r2SCAN ΔSCF on r2SCAN+rVV10 geometries run on OH-terminated amorphous InGaZnO4 (6.9 OH nm⁻²), surface Ga atom (bonded to 4 O, and to Cl of the adsorbate; 1.0 Å below the adsorbate-free surface's top heavy atom) beside the adsorbed product of the step O-H* + HfCl4 → O-HfCl3* + HCl, θ = 0.86 nm⁻² (remark: its lab check passed, but had no case like this; one small patch, and a learned potential made the glass; the surface is metastable, as it has a lower form; its calibration, in a metal, may not carry over; the product may have lower forms) finished: EB(Ga 2p3/2) (adsorbate-free surface E_vac = 0, calibrated to one experimental line) = 1122.59 eV